Computed values

crystal & symmetry & case & method & remark & result \\
\hline
(1 1 0) tetragonal TiIr$_{4}$Al$_{5}$ surface & P4/mmm, No. 123 & t$_{film}$ = 8.3 Å & DFT (PBEsol) & - & calculated band gap E$_{g}$ 0.00 eV \\
tetragonal KBe$_{4}$As$_{3}$ & P4/mmm, No. 123 & neutral K vacancy (V$_{\mathrm{K}}$), supercell of 32 atoms & hybrid DFT (HSE06) & doubtful & net spin magnetisation per cell 0.000 μB; maximum site-projected spin moment 0.000 μB \\
TiS$_{2}$ & - & Te substituting for S (Te$_{\mathrm{S}}$) in a sheet, 1 in every 24 substituted & GFN1-xTB (tight binding) & - & calculated width of the largest electronic gap close to E$_{F}$ 0.426 eV; calculated occupied-unoccupied gap 0.426 eV \\
(0 1 0) monoclinic SrSn$_{2}$Te$_{3}$ surface & C2/m, No. 12 & t$_{film}$ = 20.5 Å & DFT (LDA) & - & EA 4.92 eV \\
tetragonal YPt$_{2}$Pd & P4/mmm, No. 123 & - & DFT (r2SCAN) & - & density of electronic states g(E) within roughly 0.4 eV on either side of the Fermi level 0.640 states/eV per atom \\
tetragonal Zr$_{2}$Co$_{2}$Al & P4/mbm, No. 127 & - & DFT (r2SCAN) & - & a-axis lattice constant 6.926 Å; c-axis lattice parameter 3.315 Å \\
tetragonal Mo$_{5}$Ir$_{4}$Rh & P4/mmm, No. 123 & W substituting for Mo (W$_{\mathrm{Mo}}$) (site 2 of 3), 20% W doping & DFT (r2SCAN) & - & a-axis lattice constant 2.750 Å; c-axis lattice parameter 19.48 Å; doped-site bond distance d$_{avg}$, averaged over the 12 nearest neighbours 2.752 Å; relative change in volume per atom 0.200 % \\
ZrTeHI & R3m & - & PET-OMat-S (machine-learned potential) & doubtful: it includes the strain energy of another functional's geometry & enthalpy of formation -0.88 eV/atom \\